{"compound": "gaseous Ru(CO)4(NMe3)", "system": "name: tetracarbonyl(trimethylamine)ruthenium", "method": "ωB97X-D3(BJ)", "maximum bond angle θ(C-Ru-N) [degrees]": 180}
{"compound": "gaseous Ru(CO)4(NMe3)⁺", "system": "doublet, cation of: tetracarbonyl(trimethylamine)ruthenium", "method": "ωB97X-D3(BJ)", "maximum bond angle θ(C-Ru-N) [degrees]": 170}